First-principles data

HSE06 on r²SCAN geometries run on interstitial Ga in amorphous SiO₂, in the 0 charge state, mean over the most stable site of each cell (remark: not checked against measurements; a learned potential made the glass) finished: solution energy relative to a free Ga atom = -0.04 eV
PBEsol on rescaled r²SCAN geometries run on tetragonal TiAl (titanium monoaluminide) in P4/mmm, H bound to the Al vacancy, H neighboring 4 Ti, incl. Al vacancy formation, μ_H from H₂(g), μ_Al from pure Al (remark: not checked against measurements; run without spin, though r2SCAN would give the crystal moments) finished: heat of solution without zero-point correction = 2.00 eV, E_sol incl. r2SCAN ZPE = 2.04 eV
r²SCAN+rVV10 run on amorphous sp²-BN, one HF molecule, most stable site in a single supercell, center 2.66 Å from the nearest unperturbed host atom, shortest guest–host distance d(H–N) = 1.68 Å (remark: not checked against measurements; the glass is a bond-switching model; for the intact gas, which may also react with the glass) finished: solution energy E_sol (gas-phase reference, negative = bound) = -0.65 eV, solution-energy zero-point correction ΔE_ZPE = 0.07 eV
RPBE on rescaled r²SCAN geometries run on cubic Au (gold) in Fm-3m, interstitial O (Oᵢ), preferred site, O with 4 Au nearest neighbors, H₂O as O source and H₂ as by-product (remark: the same calculation in r2SCAN missed its lab check on heats of solution) finished: heat of solution without zero-point correction = 3.85 eV, E_sol incl. r2SCAN ZPE = 3.63 eV
r²SCAN+rVV10 run on hydrogenated a-Si containing 10 atomic percent hydrogen (represented by H₁₂Si₁₀₈), one NO molecule, most stable site in a single supercell, center 2.22 Å from the nearest unperturbed host atom, shortest guest–host distance d(N–H) = 2.40 Å (remark: not checked against measurements; a learned potential made the glass; the search can miss sites where the gas takes an electron or reacts; for the intact gas, which may also react with the glass) finished: solution energy E_sol (gas-phase reference, negative = bound) = -0.13 eV, solution-energy zero-point correction ΔE_ZPE = 0.03 eV
r2SCAN meta-GGA run on cubic Mo₃Si (trimolybdenum silicide) in Pm-3n, O bound to the Si vacancy, O next to 4 Mo, one Mo atom moved from its own site to a site of Si, including the vacancy's formation, O taken from H2O with release of H2, removed Si referred to the pure element (remark: not checked against measurements) finished: heat of solution without zero-point correction = 4.60 eV, E_sol (with ZPE) = 4.38 eV
RPBE on r²SCAN geometries run on hexagonal Ti₅Si₃ (pentatitanium trisilicide) in P6₃/mcm, Ag substitutional on Ti (Ag_Ti), most favorable crystallographically distinct site (remark: not checked against measurements) finished: heat of solution of silver (references: bulk Ag and bulk Ti) = 1.81 eV
PBEsol on r²SCAN geometries run on tetragonal CuAl₂ (copper dialuminide) in I4/mcm, Ga substitutional on Cu (Ga_Cu), Δμi ≤ 0 and vacancy E_f ≥ 0 as the only bounds on the rich limits, no limits from other compounds (remark: not checked against measurements) finished: Ga impurity formation energy in the Cu-rich limit, referenced to bulk Ga = 0.69 eV, Ga impurity formation energy in the Al-rich limit, referenced to bulk Ga = 0.17 eV